{"formula": "WPt2Co", "sg": "Cmcm", "xc": "SevenNet-l3i5 (machine-learned potential)", "elastic Debye temperature [K]": 230.0}
{"formula": "InGaAs2", "sg": "P3m1", "case": "2 + 2 superlattice", "xc": "PBEsol", "elastic Debye temperature [K]": 266.5}
{"formula": "Rh2CoPt3", "sg": "Cmmm", "xc": "SevenNet-l3i5 (machine-learned potential)", "elastic Debye temperature [K]": 313.6}
{"formula": "Au4TiCu", "sg": "Amm2", "case": "1/1 SL", "xc": "SevenNet-l3i5 (machine-learned potential)", "elastic Debye temperature [K]": 136.9}
{"formula": "ordered RbSr0.5Ca0.5As0.5P0.5", "sg": "Pmm2", "case": "1/1 SL", "xc": "r²SCAN", "elastic Debye temperature [K]": 181.4}
{"formula": "MgCu2SnSe2S2", "sg": "P2", "case": "1/1 SL", "xc": "MACE-MPA-0 (machine-learned potential)", "elastic Debye temperature [K]": 248.4}
{"formula": "ordered Mo1.5W1.5Si", "sg": "R-3", "case": "2/2 SL", "xc": "PBEsol", "elastic Debye temperature [K]": 457.3}
{"formula": "Cr6CoRh", "sg": "Pm-3", "case": "1/1 SL", "xc": "MACE-MPA-0 (machine-learned potential)", "elastic Debye temperature [K]": 461.2}